DFT results

r2SCAN run on Ag2SiO3 in P212121 finished: square root of the per-axis mean-square displacement (MSD) of Ag at 0 K = 0.046 Å, square root of the per-axis mean-square displacement (MSD) of Si at 0 K = 0.044 Å, square root of the per-axis mean-square displacement (MSD) of O at 0 K = 0.060 Å